At the r2SCAN+rVV10 level, PtGe(101) [Pnma]/Al₂O₃(011̄2) [R3̄c] shows a shortest film–substrate distance of 1.96 Å and an interface dipole (ID) of 0.67 eV. According to r2SCAN+rVV10, P-6m2 TaN(10-11) on I4/mmm BaO2(001) has a shortest film–substrate distance of 2.02 Å and an interface dipole (ID) of 0.11 eV. According to r2SCAN+rVV10, Nb₃Te₄(101̄0) [P6₃/m]/MgSiN₂(010) [Pna2₁] has a shortest film–substrate distance of 2.05 Å and an interface dipole (ID) of -0.17 eV. At the r2SCAN+rVV10 level, ErMg(100) [Pm3̄m]/SrMoO₄(001) [I4₁/a] shows a shortest film–substrate distance of 2.07 Å and an interface dipole (ID) of -0.50 eV. According to r2SCAN+rVV10, P4/mmm FePd(100) on Pnma Co2Si(101) has a shortest film–substrate distance of 2.29 Å and a CPD of -1.04 eV. At the r2SCAN+rVV10 level, CoAl(111) [Pm3̄m]/YOF(0001) [R3̄m] shows a shortest film–substrate distance of 1.91 Å and an interface dipole (ID) of 1.62 eV. According to r2SCAN+rVV10, TbHg(100) [Pm3̄m]/MgAl₂O₄(100) [Fd3̄m] has a shortest film–substrate distance of 2.20 Å. According to r2SCAN+rVV10, TaS₃(101̄) [P2₁/m]/PrNbO₄(221̄) [C2/c] has a shortest film–substrate distance of 2.28 Å and an interface dipole (ID) of -0.06 eV. According to r2SCAN+rVV10, Fm-3m Co2MnGe(111) on R-3m RbErS2(0001) has a shortest film–substrate distance of 3.73 Å and an interface dipole (ID) of 3.44 eV. At the r2SCAN+rVV10 level, SrIn₂P₂(0001) [P6₃/mmc]/SiO₂(110) [I4̄2d] shows a shortest film–substrate distance of 2.06 Å. At the r2SCAN+rVV10 level, P-31c Ti3O(0001) on P-3m1 La2O3(0001) shows a shortest film–substrate distance of 2.03 Å and an interface dipole (ID) of 2.60 eV. According to r2SCAN+rVV10, BaO(100) [Fm3̄m]/SiC(100) [F4̄3m] has a shortest film–substrate distance of 2.82 Å. According to r2SCAN+rVV10, Ni₂Ge(101) [Pnma]/CuRhO₂(101̄4) [R3̄m] has a shortest film–substrate distance of 1.85 Å. According to r2SCAN+rVV10, Fm-3m LaBi(100) on P21/c NdPO4(001) has a shortest film–substrate distance of 2.51 Å and an interface dipole (ID) of 0.05 eV. At the r2SCAN+rVV10 level, CoSi(110) [P2₁3]/BiAlO₃(112̄0) [R3c] shows a shortest film–substrate distance of 1.66 Å. At the r2SCAN+rVV10 level, P63mc MoN(10-10) on Fd-3m Si(110) shows a shortest film–substrate distance of 1.78 Å and an interface dipole (ID) of 0.12 eV.